Calculated properties

1. Au (#225), F bound to a monovacancy, F next to 12 Au: RPBE on rescaled r²SCAN geometries (remark: not checked against measurements) interstitial F–vacancy binding energy without zero-point correction (positive = attractive) 1.18 eV
2. CoSi (#198), migration of the boron interstitial: RPBE on rescaled r²SCAN geometries (remark: not checked against measurements) migration barrier for 3D diffusion without ZPE correction 1.42 eV, 3D diffusion barrier with r2SCAN zero-point correction 1.38 eV
3. one Au adatom at the triangular-microfaceted B step of the Pd(111) surface: RPBE (remark: the same calculation in r2SCAN+rVV10 missed its lab check on metal adatoms; the slab's magnetism may be an artefact) E$_{ad}$ at the lower side of the step edge (isolated-atom reference, negative = stable) -2.665 eV
4. Ru(10$\bar{1}$0) with 4.4×10¹⁴ F/cm² on its terrace, etch step *RuF2 + *F → RuF3(g) (the Ru is an adatom, and takes F from the terrace), 0.92 nm² cell: r²SCAN+rVV10 (remark: r2SCAN+rVV10's magnetism here may be an artefact; the open-shell product is less sure) zero-point correction to the reaction energy to the separated products -0.03 eV
5. one extra Mn atom in organosilicate glass (SiCOH) with a 1:1 methyl:Si ratio, charge +2, Fermi level at mid-gap, mean over cells' lowest sites: r²SCAN+rVV10 on r²SCAN geometries (remark: not checked against measurements; the glass is a bond-switching model) dissolution energy relative to bulk Mn 2.78 eV, solution energy relative to a free Mn atom -0.68 eV
6. amorphous In-Ga-Zn oxide (In:Ga:Zn = 1:1:4), O atom (bonded to 2 Ga and 2 Zn; to 2 Ga and 1 Zn without the defect; 3.39 Å from the defect) at an O vacancy holding one H (charge -1; as H on metal; the missing O was bonded to 2 Ga and 2 Zn; nearest metals Zn at 1.3 Å, Ga at 1.9 Å, Ga at 2.4 Å, Zn at 2.5 Å and Zn at 2.9 Å): r2SCAN (remark: not checked against measurements; a learned potential made the glass; metals trap two of the electrons, and in HSE06 such forms are almost never as stable as charge +1; without the cell's charged background, about 0.2 eV higher per unit of positive charge; with the core hole its sign may differ) O 1s binding energy shift in the initial-state approximation, relative to the O mean in the pristine film 0.45 eV, ΔE$_B$(O 1s, initial state) with respect to the same site in the defect-free cell 0.07 eV
7. a shorted capacitor of polar (Pca21) Hf0.5Zr0.5O2 (001) between O-ended RuO2(100) electrodes, 8 cation planes thick, ordered alloy, rutile RuO2 strained to fit the film, abrupt single-domain model, polarization counted from cubic fluorite, with 1/2 H added for each outermost cation at its top interface: LDA on r²SCAN+rVV10 geometries (remark: not checked against measurements; an electrode reconstructed; sensitive to spin) shift in the average of the top and bottom electron barriers on switching the polarization from down to up 0.36 eV
8. bare Si(100) in the p(2×2) buckled-dimer reconstruction, N atom (in C12H29N3Ta; bonded to C and Ta, and to Si of the surface) of reacted Ta(NtBu)(NEt2)3 (split into C12H29N3Ta (on Si) and C4H10N (on Si)), coverage 0.42 per nm²: r²SCAN ΔSCF on r²SCAN+rVV10 geometries (remark: its lab check passed, but had no case like this; other products may be lower) N 1s BE (vs. E$_{vac}$ of the adsorbate-free surface, one-point calibration to experiment) 403.02 eV
9. Al$_3$Sc (#221), W randomly substituted for Al, 12.0 per 100 lattice sites, or 16% of the Al sites: LDA on PBEsol geometries N(E$_F$) 0.48 states/(eV atom)
10. amorphous indium-zinc oxide (2:1 In:Zn), O atom (bonded to 3 In and 1 Zn; 2.63 Å from the defect) at an O vacancy with one H 3.7 Å away (charge -1; as H on metal; the missing O was bonded to 1 In and 2 Zn; the metals nearest to the vacant site are Zn at 1.7 Å, In at 1.8 Å, Zn at 1.8 Å, Zn at 3.0 Å and In at 3.4 Å): LAK on r²SCAN geometries (remark: such values missed their lab check; a learned potential made the glass; it may ionize in a larger cell; metals trap two of the electrons, and in HSE06 such forms are almost never as stable as charge +1) C_Q (e²qQ/h) of ¹⁷O -2.41 MHz
11. reaction WF$_6$* + H* → WF$_5$* + HF* on the W(110) surface: harmonic transition-state theory on optB88-vdW//rev-vdW-DF2 (remark: the same calculation in rev-vdW-DF2 missed its lab check on barriers; only an estimate, as no saddle converged; further bonds break past the saddle) lg(k$_{rev}$/s⁻¹) at 300 °C, site-normalised, unit coverages 4.2
12. V_O in a-In-Zn-O (In:Zn = 5:1), Fermi level at the conduction band minimum, against ½O2: HISS (remark: a learned potential made the glass; not checked against measurements) standard deviation of the formation energy over sites, charge state +2 0.65 eV
13. single Ti adatom on clean GaAs(110): rev-vdW-DF2 (remark: the same calculation in r2SCAN+rVV10 missed its lab check on barriers; the search for paths was incomplete; the adatom is metastable, as it's lower once it enters or rearranges the surface; it may sink or react before it hops; a saddle lies slightly off the traced path; it lies within the top layers, so is no ordinary adatom; assumes that the spin changes freely along the path; functionals disagree on its spin) activation energy for adatom hopping along the easiest direction 0.833 eV
14. monoclinic ZrO2 (P21/c), Y on Zr's site next to a vacancy of O, charge 0, spin 1/2, on the O site with 3 Zr at a mean 2.09 Å, about C1 symmetry, nucleus: Zr with 6 O at 2.04 to 2.26 Å, with the most spin: DD-PBE0 on HSE06 geometries spin density integrated over the atom's Voronoi cell 0.305 electrons
15. amorphous In-Ga-Zn oxide (In:Ga:Zn = 1:4:1), Zn atom (neighbours O at 1.84, 1.85 and 1.98 Å; nearest metal In at 3.07 Å; 3.83 Å from the defect) at an O vacancy (charge +2; the missing O was bonded to 1 In and 2 Ga; nearest metals Ga at 2.1 Å, In at 2.1 Å, Ga at 2.6 Å, Ga at 3.0 Å and In at 3.5 Å): HSE06 on r²SCAN geometries (remark: such values missed their lab check; a learned potential made the glass) nuclear quadrupole coupling constant C_Q of ⁶⁷Zn 48.1 MHz, EFG tensor asymmetry 0.77
16. intermediate of the gas-phase ligand exchange Ni(EtCp)2 + AlCl3 → Ni(EtCp)Cl + Al(EtCp)Cl2, triplet, with both the old and the new bonds: r²SCAN-D4//ωB97X-D3(BJ) (remark: not checked against measurements) enthalpy at 298 K with respect to the infinitely separated reactants -68.1 kJ/mol